Computed values

LAK gives a neutral monovacancy (V_Zr) in hcp Zr (36-atom cell) an electronic DOS in a window of about ±0.4 eV centered on the Fermi energy of 0.877 states/eV per atom.
rev-vdW-DF2 gives Mo substituting for Re in ReRu3 (P63/mmc) (1 in 6) (remark: doubtful: it includes the strain energy of another functional's geometry) a substitution energy E_sub of 0.04 eV.
GGA-PBEsol predicts that a (001) slab of CoNiAl₂ (P2₁) (9.1 Å film) has a WF of 4.48 eV.
HSE gives a neutral Te vacancy (V_Te) (site 5 of 6) in a sheet of Bi₂InSbTe₆ (20-atom cell) (remark: doubtful) an ionization energy of 4.84 eV.
DFT-LDA predicts that NiCu₃ (R3̄m) has a volume of 10.6 Å³/atom.
r²SCAN+rVV10 predicts that a (110) slab of L21 MnCo₂Si (3.9 Å film) (remark: doubtful) has a WF of 4.64 eV.
WC gives HfTiZrNbO₈ (P2) a calculated energy band gap of 0.00 eV.
PW91 gives MnFePdNi₅ (Amm2) (remark: doubtful: it includes the strain energy of another functional's geometry) an enthalpy of formation of -0.09 eV atom⁻¹.
GGA-PBE predicts that a (001) slab of Co₂Cu (C2/m) (11.3 Å film) has an avg. NN distance r_NN of 2.425 Å, a film thickness (nucleus to nucleus) of 9.507 Å and a minimum atomic pair distance r_min of 2.363 Å.
r²SCAN gives a (010) slab of Ga (Cmce) (15.6 Å film) (remark: doubtful) an electronic DOS in a window of about ±0.2 eV centered on the Fermi energy of 0.496 states/eV per atom.
HSE06@PBE predicts that a thin film exposing the (101̄0) face of GaN (about 14 Å thick) has a calculated direct band gap of 2.897 eV.
MACE-MPA-0+D3(BJ) (machine-learned potential) predicts that a neutral O vacancy (V_O) (site 5 of 6) in K₃TaNb₂O₉ (P4mm) (30-atom cell, from the pure elements) has a ΔE_f of 5.60 eV.